{"compound": "cubic YRhTe", "space_group": "F-43m, No. 216", "method": "LDA", "lowest optical phonon at the zone centre (negative if imaginary) [cm⁻¹]": 150.4}